| compound | space group | case | method | remark | principal value of A(⁶⁹Ga) closest to zero [MHz] | intermediate-magnitude principal value of the ⁶⁹Ga hyperfine tensor [MHz] | principal value of A(⁶⁹Ga) with the greatest magnitude [MHz] |
|---|---|---|---|---|---|---|---|
| β-Ga2O3 | C2/m | Sn on Ga's site next to interstitial O, charge 0, spin 1/2, on the Ga site with 6 O at a mean 2.00 Å, about C1 symmetry, nucleus: Ga with 6 O at 1.93 to 2.10 Å, 2.77 Å from the atom with the most spin | HSE06 | this charge is never the stable one; the isotropic part lacks core polarization | -15.9 | -16.6 | -17.4 |
| diamond (carbon) | - | Ga substitutional (Ga<sub>C</sub>), charge 0, spin 1/2, about C3v symmetry, nucleus: Ga with 4 C at 1.78 to 1.86 Å, part of the defect, 1.86 Å from the atom with the most spin | HSE06 | the isotropic part lacks core polarization | -0.43 | -232 | -232 |
| wurtzite gallium nitride | #186 | substitutional Ca on the Ga site paired with a N vacancy defect (Ca<sub>Ga</sub>–Vac<sub>N</sub>), charge +1, spin 1/2, about Cs symmetry, nucleus: Ga with 3 N at 1.88 to 1.89 Å, 3.61 Å from the atom with the most spin | HSE06 | rough, as it's sensitive to the k-mesh; the isotropic part lacks core polarization | 28.2 | -35.6 | -35.8 |
| zinc-blende GaAs | F-43m | As on Ga's site next to Ga on As's site, charge +1, spin 1/2, about Cs symmetry, nucleus: Ga with 4 As at 2.45 to 2.47 Å, 6.17 Å from the atom with the most spin, mean of 2 alike | HSE06 | probably depends on the cell's size; sensitive to the k-mesh; the isotropic part lacks core polarization | 6.83 | 7.64 | 27.2 |
| zincblende gallium phosphide | - | P on the Ga site (P<sub>Ga</sub>), charge +1, spin 1/2, about C3v symmetry, nucleus: Ga with 4 P at 2.36 to 2.37 Å, 9.86 Å from the atom with the most spin, mean of 3 alike | HSE06 | the isotropic part lacks core polarization | 15.2 | 15.3 | 17.4 |
| IGZO | #10 | substitutional Li on the Zn site paired with substitutional Sn on the Ga site (Li<sub>Zn</sub>–Sn<sub>Ga</sub>), Ga and Zn ordered in rows, charge +1, spin 1/2, about C1 symmetry, nucleus: Ga with 5 O at 1.86 to 2.10 Å, 1.98 Å from the atom with the most spin | HSE06 | the isotropic part lacks core polarization | -62.5 | -64.2 | -66.6 |